[HSE06@PBE] W2SeTe3 (space group P-6m2), P3m1 order with 0% unlike pairs: calculated energy band gap = 0.73 eV